[LDA on r2SCAN+rVV10 geometries] a free-standing (110) film of 10 cation layers cut from rock salt (Fm-3m) AlN, 2×2 cell, with 5 H2O taken up on each face per 46 Å² cell (remark: not checked against measurements; some molecules are loosely bound and turn easily; sensitive to the arrangement of H): absolute vacuum-level difference between the two surfaces = 0.00 eV
[r²SCAN] cubic Ir (Fm-3m), Ti_Ir + H_i defect complex, supercell of 108 sites, pair distance 2.04 Å, 4 shared host neighbours, H with 5 neighbouring Ir: change in relaxation volume upon pair formation = -0.2 Å³, greatest distance moved by a host atom = 0.06 angstrom, partial charge on titanium from Bader analysis = 1.57 e, minimum Ti-Ir distance = 2.67 angstrom, distance of the titanium atom from its nominal lattice position = 0.06 angstrom, partial charge on hydrogen from Bader analysis = -0.06 e
[HSE06] zinc blende SiGe (F-43m), iron replacing silicon, an ordered alloy, charge -2, spin 2, about Td symmetry, nucleus: Ge with 4 Si at 2.39 to 2.40 Å, 9.92 Å from the atom with the most spin, mean of 12 alike (remark: the isotropic part lacks core polarization): ⁷³Ge principal hyperfine coupling constant of smallest magnitude = 1.02 MHz, principal HFCC A(⁷³Ge), intermediate in magnitude = 1.20 MHz, ⁷³Ge principal hyperfine coupling constant (largest in magnitude) = 1.21 MHz
[rev-vdW-DF2 on r2SCAN+rVV10 geometries] glassy LaAlO3, one He atom, at one cell's bottleneck, in a ring of 2 Al, 2 La and 4 O atoms, centred 1.79 Å from the nearest atom of the undisturbed glass, closest contact He to O 2.08 Å (remark: not checked against measurements; a learned potential made the glass): energy barrier for permeation from the gas phase to the highest saddle point on the most favourable path through the glass = 1.07 eV, ETS − E_min for diffusion (TS: highest point of the easiest path through the glass, min: lowest-energy site) = 0.92 eV
[HSE06] cubic Y2O3, antimony replacing yttrium, energetically preferred configuration in each charge state (remark: not checked against measurements): relaxation volume in charge state 0 = 2.4 Å³, dE_f/dε for biaxial strain in the (001) plane, tension positive, q = 0 = -23 meV/%, lowest slope of formation energy vs. tensile strain among defect orientations, uniaxial stress along [110], charge 0 = -11 meV/%, rate of change of the formation energy with uniaxial-stress tensile strain along [110], q = 0, highest value over orientations = -8 meV/%
[r²SCAN] zinc blende InP (F-43m), complex formed by silicon replacing indium and a phosphorus vacancy, Cs-symmetric defect, net charge +1: average Si–P bond length (3 bonds of the defect Si, 64-site supercell, single k-point) = 2.282 angstrom, total magnetic moment (spin contribution) = 1 Bohr magnetons
[HSE06 on r2SCAN geometries] a-In–Ga–Zn–O with cation ratio In:Ga:Zn = 2:3:1, Ga atom (neighbours O at 1.89, 1.92, 1.96 and 2.01 Å; H at 1.67 Å; nearest metal In at 3.13 Å; 1.67 Å from the defect) at interstitial H (charge -1; as H on metal; nearest metals Ga at 1.7 Å, In at 1.9 Å, Ga at 2.8 Å, Ga at 3.0 Å and Ga at 3.0 Å) (remark: such values missed their lab check; a learned potential made the glass; usually not the lowest form at this charge): ⁷¹Ga NMR quadrupolar coupling parameter C_Q = -21.8 MHz, EFG asymmetry parameter η = 0.37
[HSE06 on r2SCAN+rVV10 geometries] hafnium-doped wurtzite Al0.75Sc0.25N (6.25% of the cation sites) with 2.08% compensating cation vacancies, (0001) layer under equibiaxial strain of -3%, one Al32Sc12Hf3N48 special quasi-random cell, domain-wall-free polarity inversion through the h-BN-like layered structure: computed band gap Eg (at the transition state) = 2.97 eV
[LDA] a 6-layer stack of WSe2 in AbA BcB AbA BcB CaC BcB stacking, sites lettered from the bottom, anions in capitals (remark: not checked against measurements; the LDA lacks long-range dispersion): interlayer binding energy per interface = 12.44 meV/Å^2
[r²SCAN] zinc-blende GaAs (F-43m), Zn on Ga's site next to a vacancy of As, charge +2, atom: Zn with 3 As at 2.38 Å, part of the defect: ground-state Bader charge of Zn = 0.52 e
[transition-state theory with Eckart tunneling on ωB97M-V//ωB97X-D3(BJ)] gas-phase silylation reaction IrCl3 + SiHCl3 → Ir(SiCl3)Cl2 + HCl (remark: not checked against measurements; overstated, as the saddle lies below the reactants; strong spin-orbit coupling is left out): log10 of the fraction of collisions leading to reaction at 100 °C (high-pressure limit) = -0.3, log10 of the fraction of collisions leading to reaction at 200 °C (high-pressure limit) = -1.2, log10 of the fraction of collisions leading to reaction at 300 °C (high-pressure limit) = -1.9, log10 of the fraction of collisions leading to reaction at 400 °C (high-pressure limit) = -2.4
[r2SCAN+rVV10] clean Si(001)-2×1, band of the rock of AsH2 bonded to Ge (one mode per cell) at the reacting site after the step AsH3(g) → AsH2* + H* (at neighbouring atoms of two dimers in one row (bare Ge and bare Ge)), 2.4 nm² cell (remark: not checked against measurements; the product may have lower forms): integrated IR absorption intensity per cell, polarised along the surface normal = 2.6 km/mol
[RPBE] Ta diffusion along the (10-12)[1-210] symmetric tilt grain boundary in hcp Ru (remark: the same calculation in r2SCAN missed its lab check): Em of the Ta–vacancy complex on Ru sites, ∥ [1-210] = 2.27 eV, Em of the Ta–vacancy complex on Ru sites, ∥ [10-1-1] = 2.79 eV
[HSE06] rutile TiO2 (P4_2/mnm), gallium replacing titanium, M_tot = 1 μ_B at q = 0, M_tot = 0 μ_B at q = -1 (remark: depends on the cell's size; such energies were too low in their lab check): vertical emission energy for radiative capture of an electron by the defect in charge state 0 = 1.68 eV
[HSE06 on r2SCAN geometries] reconstructed m-HfO2(001) (initially bare) with 2.8 per nm² of O→2 F substitutions, recoil ejection of Hf from the surface, kick along the outward normal to Hf, 4 Hf-O and 2 Hf-F bonds to the surface, 1.21 Å below the highest atom, 1.06 nm² cell at 0 K (remark: not checked against measurements): energy to remove a neutral Hf atom to infinity without relaxation = 25.61 eV
[LC-ωPBE-D3(BJ)/SMD//B3LYP-D4] Ge–H bond of GeH2(GeH3)–H, a germanium cluster model, cleaved by OH⁻ with N(CH3)4⁺ in water, extra explicit H2O: 3, etchant: 1 mol/L, preassociated, pathway: direct, no adduct (remark: this method missed its lab check; the change with temperature is unreliable; rough, as its top isn't a saddle; ωB97M-V's barriers for Ge and SiGe are far above those from measured etch rates): lg(k/s⁻¹) per bond from Eyring theory at 80 °C and c(preassociated etchant) = 1 mol/L = -5.6
[DD-r2SCAN] alpha-Al2O3 (R-3c), tellurium replacing oxygen, M_tot = 0 μ_B at q = +2, M_tot = 1 μ_B at q = +1 (remark: such values missed their lab check): 0 K emission peak width (FWHM) for capture of a CBM electron by the +2 charge state = 0.78 eV, PL band width W(0 K) for hole capture by the +1 state = 0.70 eV
[r2SCAN+rVV10] hydroxylated (101) face of α-cristobalite SiO2 with 4.9 OH nm⁻² present as single silanols, loss peak (mostly the O-H stretch of hydrogen-bonded OH bonded to Si) in the infrared difference spectrum (after less before, reacting groups only, field normal to the surface, 20 cm-1 line width) of the step O-Hf(C5H5)(OH)2* + H2O → O-Hf(OH)3* + CpH (earlier: HfCp(NMe2)3 binds at O-H and loses NMe2 as HNMe2, then H2O replaces the grafted group's NMe2 with OH, releasing HNMe2 (twice)), slab model with a cell area of 1.6 nm² (remark: such values missed their lab check in r2SCAN+rVV10; the product may have lower forms): harmonic frequency ω = 3378 cm-1
[B2GP-PLYP-D3(BJ)//ωB97X-D3(BJ)] gas-phase dissociative electron attachment e⁻ + Pt(MeCp)HMe2 → PtHMe2 + MeCp⁻ (remark: not checked against measurements): 0 K thermochemical limit for the reaction = 1.98 eV
[rev-vdW-DF2//r2SCAN+rVV10] Au(100) slab, initially bare, with I surface coverage of 11.9 atoms per square nanometre, in-plane supercell area: 1.34 nm2 (remark: a lower structure may exist; a rebuilt layer, which a real surface needn't reach; r2SCAN+rVV10 missed its lab check on level shifts): E_vac − EF = 5.54 eV, work function change relative to the unmodified surface = 0.23 eV
[harmonic transition-state theory on RPBE//rev-vdW-DF2] the reaction Si2H6* → SiH3SiH2* + H* on Mo(110) precovered with 2.3 acac per nm², 1.75 nm² cell, acac: acetylacetonate (remark: it may split as it lands; the layer has a lower arrangement that the search missed; further bonds break past the saddle): log10 of the rate constant of the forward reaction in s⁻¹ at 200 °C = 13.0, log10 of the rate constant of the forward reaction in s⁻¹ at 300 °C = 13.0, log10 of the rate constant of the forward reaction in s⁻¹ at 400 °C = 13.1
[r2SCAN on HSE06 geometries] 4H-SiC (P63mc), Be on Si's site next to F on C's site, 4H polytype, charge 0, spin 1/2, on the hexagonal site of Si and the quasi-cubic site of C, about C1 symmetry, nucleus: Si with 4 C at 1.87 to 1.89 Å, 2.92 Å from the atom with the most spin (remark: this charge is never the stable one): Voronoi atomic spin population ρ = 0.026 electrons
[GGA-PBEsol] cubic Co (Fm-3m), single B-step kink (close-packed step, triangular microfacet) on (111), stepped and kinked (9 11 5) surface, not reconstructed, inter-kink distance = 6.1 Å, terrace width = 7.1 Å, at the Co site coordinated by 6 atoms within 2.94 Å: outward displacement from the bulk position normal to the vicinal surface = -0.15 angstrom, average relative bond-length change Δd/d_bulk = -2.9 %, occupied d-band center relative to the Fermi level = -2.04 eV, local magnetic moment = 1.87 Bohr magnetons
[r²SCAN] Ta replacing Al at the Σ11(113)[1-10] symmetric tilt GB of L1_2-Al3Sc, solute on the Al site 2.6 Å away from the interface plane, boundary area of 1.11 nm² per solute atom (remark: not checked against measurements): ΔE_seg from a substitutional site in bulk Al3Sc (negative = attractive) = -0.10 eV